* Sb4Se4BrCl3 (P3m1), -3.6% [1-100] uniaxial strain, lateral dimensions fixed: r2SCAN+D3(BJ) energy relative to the unstrained structure 7.773 meV/atom, uniaxial tensile stress (negative in compression) -2.500 GPa
* wurtzite cadmium sulphide (P6_3mc), +4.5% (0001) biaxial strain, out-of-plane dimension fixed: DFT (LDA) energy relative to the unstrained structure 40.24 meV/atom, average in-plane stress (σxx + σyy)/2 (tensile > 0) 5.655 GPa
* Pb4SeTe3 (P4/mmm), +1.5% biaxial strain in the (110) plane: MACE-MPA-0 (machine-learned potential) energy relative to the unstrained structure 4.542 meV/atom, average in-plane stress (σxx + σyy)/2 (tensile > 0) 1.368 GPa
* beta-cristobalite silicon dioxide (I-42d), applied [110]–[001] shear of +3.6%: WC energy relative to the unstrained structure 1.383 meV/atom, τ_shear 0.825 GPa
* barium calcium tungstate (C2/m), uniaxial strain ∥ [001]: +2%: PET-OMat-S (machine-learned potential) energy relative to the unstrained structure 2.702 meV/atom, uniaxial tensile stress (negative in compression) 2.821 GPa
* barium gold zinc arsenide (Ba3Au2Zn2As4) (P-3m1), uniaxial strain ∥ [1-100]: +3%: DFT-PBEsol energy relative to the unstrained structure 6.120 meV/atom, uniaxial tensile stress (negative in compression) 2.640 GPa
* O1-NiO2 (P-3m1), +0.8% uniaxial strain along [1-100]: DFT (LDA) (remark: doubtful: it relaxed to a cell whose proportions differ from the given one's by over 8%) energy relative to the unstrained structure 0.602 meV/atom, uniaxial tensile stress (negative in compression) 2.686 GPa
* tungsten(VI) oxide (P-42_1m), under biaxial strain of +0.75% in the (001) plane: SCAN+rVV10 energy relative to the unstrained structure 0.373 meV/atom, average in-plane stress (σxx + σyy)/2 (tensile > 0) 1.132 GPa
* barium tantalum niobium oxide (BaTaNbO6) (Cm), uniaxial strain ∥ [001]: +1.5%: DFT (LDA) energy relative to the unstrained structure 1.485 meV/atom, uniaxial tensile stress (negative in compression) 2.033 GPa
* zirconium triselenide (P2_1/m), +2% [010] uniaxial strain, lateral dimensions fixed: GFN1-xTB (tight binding) energy relative to the unstrained structure 2.804 meV/atom, uniaxial tensile stress (negative in compression) 2.087 GPa
* ordered Al0.5Ga0.5N (R3m), under biaxial strain of +1.6% in the (0001) plane: DFT (LDA) energy relative to the unstrained structure 7.697 meV/atom, average in-plane stress (σxx + σyy)/2 (tensile > 0) 7.427 GPa
* theta-Al2O3 (C2/m), -0.5% uniaxial strain along [010]: r2SCAN+rVV10 energy relative to the unstrained structure 0.275 meV/atom, uniaxial tensile stress (negative in compression) -1.898 GPa
* ordered In0.5Al0.5N (R-3m), under biaxial strain of +1.2% in the (0001) plane: DFT-PBEsol energy relative to the unstrained structure 4.344 meV/atom, average in-plane stress (σxx + σyy)/2 (tensile > 0) 5.794 GPa
* orthorhombic SnWO4, under biaxial strain of +0.75% in the (100) plane: DFT-HSE06 energy relative to the unstrained structure 0.851 meV/atom, average in-plane stress (σxx + σyy)/2 (tensile > 0) 1.338 GPa
* zincblende Si0.5Ge0.5, uniaxial strain ∥ [110]: +1%: MACE-MPA-0 (machine-learned potential) energy relative to the unstrained structure 0.752 meV/atom, uniaxial tensile stress (negative in compression) 1.108 GPa
* rocksalt magnesium selenide, uniaxial strain ∥ [111]: -1%: DFT-PBEsol energy relative to the unstrained structure 0.828 meV/atom, uniaxial tensile stress (negative in compression) -1.039 GPa